Computed values

GaLuPAs (Pmm2, no. 25) by PBE0@PBE -> calculated minimum direct band gap 2.166 eV
ordered In0.75Ga0.25Te (I422, no. 97), +1.5% biaxial strain in the (001) plane by vdW-DF -> calculated minimum direct band gap 0.720 eV